Simulation summary

Ga2O3 with an amorphous structure, O atom (bonded to 3 Ga; 3.11 Å from the defect) at an O vacancy (charge 0; the missing O was bonded to 3 Ga; nearest metals Ga at 1.1 Å, Ga at 1.7 Å, Ga at 2.6 Å, Ga at 3.1 Å and Ga at 3.5 Å)
functional: DFT-r2SCAN
remark: such values missed their lab check; a learned potential made the glass; the sign means little, as η is near 1
nuclear quadrupole coupling constant C_Q of ¹⁷O: 5.99 MHz
quadrupolar asymmetry parameter ηQ: 0.94

an isolated pair of neutral Li and O atoms, lowest electronic state found, relative to the separate atoms
functional: scalar-relativistic r²SCAN
remark: not checked against measurements
interaction potential at an internuclear distance of 0.25 Å: 396.6 eV
interaction potential at an internuclear distance of 0.3 Å: 259.5 eV
interaction potential at an internuclear distance of 0.35 Å: 175.7 eV
interaction potential at an internuclear distance of 0.4 Å: 122.8 eV
interaction potential at an internuclear distance of 0.45 Å: 88.65 eV
interaction potential at an internuclear distance of 0.5 Å: 66.07 eV

InGaZnO4 with an amorphous structure, Ga atom (bonded to 4 O at 1.83 to 1.89 Å), pristine, quenched model 3
functional: HSE06 on r²SCAN geometries
remark: such values missed their lab check; a learned potential made the glass
⁷¹Ga QCC (C_Q): 18.9 MHz

free-standing (001) slab of tetragonal (P42/nmc) ZrO2 with 6 cation layers, Miller indices referred to a 3.6 × 3.6 × 5.2 Å cell, under -3% biaxial strain, clean surfaces
functional: r²SCAN+rVV10
remark: not checked against measurements
mean cation–O bond length for 2-coordinate O at the surface: 2.00 Å
⟨q_Bader⟩ of surface O_2c: -1.26 e
mean cation–O bond length for 4-coordinate O at the surface: 2.22 Å
⟨q_Bader⟩ of surface O_4c: -1.33 e

amorphous In-Ga-Zn-O (In:Ga:Zn = 1:3:2), O atom (of a hydroxyl; neighbours Zn at 2.04 Å (which has 4 O), In at 2.13 Å (5 O), Zn at 2.36 Å (5 O); H at 0.971 Å; 0.97 Å from the defect) at interstitial H (charge +1; as a hydroxyl; nearest metals Zn at 2.4 Å, Zn at 2.5 Å, In at 2.6 Å, Zn at 2.7 Å and Zn at 3.0 Å)
functional: r²SCAN with a full core hole
remark: such values missed their lab check; a learned potential made the glass
O K-edge onset energy relative to that of the same atom in the defect-free cell: 1.57 eV
O K-edge XAS centroid shift vs. the same atom in the defect-free structure: 0.59 eV

(10-10)-plane 180° domain wall of wz-BeO, zigzag IDB*, +4% biaxial strain in the c-plane
functional: DFT-PBEsol
remark: not checked against measurements
domain wall energy density: 185 mJ/m²
barrier to domain-wall propagation by one step, whole wall moving together: 390.9 mJ/m²
ΔP (across the wall): 225.5 μC/cm2

cubic InP [F-43m], substitutional Sc on the In sublattice at an anti-phase boundary on (110), after in-plane rigid-body translation from the ideal configuration, in the 0 charge state
functional: DFT-r2SCAN
remark: not checked against measurements
E_seg at the site nearest the fault plane, negative for binding: 0.763 eV
E_seg at the most stable site near the fault, negative for binding: -0.061 eV

gaseous TeMeCl, name: chloro(methyl)tellurium
functional: binary-encounter-Bethe (BEB) theory on Hartree-Fock orbitals with an ωB97M-V threshold
remark: not checked against measurements
electron-impact total ionization cross section (TICS) at 70 eV: 11.2 Å²
electron-impact total ionization cross section (TICS) at 100 eV: 10.5 Å²
electron-impact total ionization cross section (TICS) at 200 eV: 7.86 Å²
electron-impact total ionization cross section (TICS) at 500 eV: 4.41 Å²
electron-impact total ionization cross section (TICS) at 1000 eV: 2.62 Å²

a free-standing (001) film of 4 cation layers cut from θ (C2/m) Al2O3, indexed on a 11.8 × 2.9 × 5.6 Å cell, bare
functional: one-shot HSE06 on r²SCAN+rVV10 orbitals and geometries
remark: not checked against measurements; it may have no barrier to the lower form; only metastable; the k-mesh can miss a band edge
electron affinity from the bulk CBM, averaged over both surfaces: 1.96 eV

clean (110) surface of tungsten, reaction HfCp(NMe2)3 → Hf(C5H5)(NMe2)2* + NMe2* (HfCp(NMe2)3 = (cyclopentadienyl)tris(dimethylamido)hafnium) at a full inhibitor layer of trimethylamine (bound by NMe3 → C3H8N* + ½ H2; 3.4 per nm²), less one molecule per cell,, lateral cell area 1.48 nm², under 10 Pa of gas
functional: transition-state theory on rev-vdW-DF2//r²SCAN+rVV10
remark: not checked against measurements; from a constrained structure, not a true saddle; the inhibitors move aside, over an unknown barrier; with estimated vibrations
log10 of the first-order rate constant for reaction of the adsorbed species, in s⁻¹, at 250 °C: -23.5

F + Mn system (two neutral atoms in free space), best candidate found for the electronic ground state
functional: scalar-relativistic r²SCAN
energy of the next electron configuration found above the lowest at 0.15 Å separation: 0.98 eV
energy of the next electron configuration found above the lowest at 0.2 Å separation: 0.42 eV
energy of the next electron configuration found above the lowest at 0.4 Å separation: 0.12 eV
energy of the next electron configuration found above the lowest at 0.45 Å separation: 0.24 eV
energy of the next electron configuration found above the lowest at 0.5 Å separation: 0.02 eV
energy of the next electron configuration found above the lowest at 0.6 Å separation: 0.16 eV

orthorhombic ZrRuP, r2SCAN-relaxed structure, b < a < c
functional: LAK + Boltzmann transport with a constant mean free path
remark: the same calculation in r2SCAN missed its lab check
apparent carrier concentration from the magnitude of the mean Hall coefficient at 295 K: 29.0 ×10²² cm⁻³
Hall mobility per nm of mean free path at 295 K: 0.123 cm² V⁻¹ s⁻¹

ZrCp(NMe2)3 adsorbed on Ge(100)-(2×1), with one Cl on each dimer atom, coverage 0.78 per nm², intact
functional: RPBE-D3//r²SCAN+rVV10
remark: not checked against measurements; the gap nearly closes, so it's sensitive to the cell and method; at best metastable, as a reacted form is lower in r2SCAN+rVV10
binding energy to the surface (negative if bound): -0.63 eV

monoclinic HfO2 [P21/c], C on O's site next to Ti on Hf's site, in its lowest form at each charge
functional: DD-r²SCAN
remark: its two charges lie on unlike sites or axes; not checked against measurements
(-2/+2) CTL above the VBM: 3.62 eV
pressure coefficient of ε(+2/-2) − EV: 13 meV/GPa
pressure coefficient of the (+2/-2) transition level relative to the conduction band, as depth below the CBM: -5 meV/GPa

gaseous SiEt2Cl, name: chlorodiethylsilicon
functional: ωB97M-V without VV10//ωB97X-D3(BJ)
electric dipole moment: 2.11 D

m-HfO2 (space group P21/c) with substitutional Y at 6.25% and Ti at 3.12% of cation sites plus charge-compensating vacancies at 1.56% of O sites, zero stress, one Hf29Y2TiO63 special quasirandom structure (SQS)
functional: DFT-HSE06
remark: not checked against measurements
calculated band-gap energy (counting any defect levels): 4.38 eV

reaction Rh(MeCp)* → Rh* + (MeCp)* on Rh(211)
functional: optB88-vdW//rev-vdW-DF2
remark: this method puts whole depositions too far uphill
reaction energy E_rxn, non-interacting separate adsorbates: 0.08 eV

4H-SiC [P63mc], F on C's site next to a vacancy of Si, 4H polytype, charge +1, spin 1, on the hexagonal site of Si and the quasi-cubic site of C, about Cs symmetry, nucleus: Si with 4 C at 1.83 to 1.90 Å, 1.83 Å from the atom with the most spin, mean of 2 alike, the lower in isotropic coupling's size of 2 such
functional: PBEsol on HSE06 geometries
remark: the isotropic part lacks core polarization
²⁹Si Fermi contact term: 7.06 MHz
axial spin-dipolar term b of the ²⁹Si A-tensor (A∥ = a_iso + 2b): -0.56 MHz

gas-phase negative ion formation via e⁻ + BiBr2 → BiBr⁻ + Br
functional: ωB97M-V//ωB97X-D3(BJ)
remark: not checked against measurements
thermochemical threshold at 0 K: 0.40 eV

the gas-phase reaction Sn(OEt)2 → Sn(OEt) + OEt
functional: r²SCAN-D4//PBE0-D3(BJ)
remark: not checked against measurements
bond dissociation enthalpy (BDE) at 298 K: 326.4 kJ/mol

pair of neutral Ru atoms in vacuum, lowest state found, E(AB) − E(A) − E(B)
functional: scalar-relativistic Hartree-Fock
remark: not checked against measurements
interaction potential at an internuclear distance of 1.3 Å: 41.72 eV
interaction potential at an internuclear distance of 1.4 Å: 25.38 eV
interaction potential at an internuclear distance of 1.5 Å: 15.95 eV
interaction potential at an internuclear distance of 1.6 Å: 10.76 eV
interaction potential at an internuclear distance of 1.8 Å: 6.262 eV
interaction potential at an internuclear distance of 2 Å: 3.376 eV

dissociation of adsorbed CH3CH(CH3)CH3 into adsorbed CH3CH(CH2)CH3 and H on the Al/Sc-terminated Al3Sc(111) surface
functional: harmonic transition-state theory on r²SCAN+rVV10//rev-vdW-DF2
remark: the same calculation in rev-vdW-DF2 missed its lab check on barriers
log10 of the forward rate constant in s⁻¹ at 200 °C: -0.7
log10 of the forward rate constant in s⁻¹ at 300 °C: 1.5
log10 of the forward rate constant in s⁻¹ at 400 °C: 3.1
log10 of the reverse rate constant in s⁻¹ at 300 °C, per site at unit coverages: 2.5
log10 γ at 300 °C, γ = reaction probability per gas-surface collision: -10.2

Pt(MeCp)Me3 adsorbed on bare θ-TaN(0001), ending in Ta, adsorbed as the whole molecule, 1.12 per square nanometre
functional: rev-vdW-DF2
remark: the same calculation in r2SCAN+rVV10 missed its lab check; partly dissociated, with a bond stretched by over 18%; the surface is metastable, as it has a lower form; at best metastable, as a reacted form is lower in r2SCAN+rVV10
binding energy to the surface (negative if bound): -2.66 eV

HMe-amd adsorbed on Al/Ni-terminated NiAl(110), HMe-amd: N,N'-dimethylacetamidine
functional: rev-vdW-DF2
shortest interfacial N–Al bond, adsorbate N to surface Al: 1.93 Å
shortest interfacial N–Ni bond, adsorbate N to surface Ni: 2.09 Å
shortest interfacial C–Ni bond, adsorbate C to surface Ni: 2.02 Å
longest intra-adsorbate C-N bond length: 1.54 Å
C–C bond distance in the adsorbate: 1.53 Å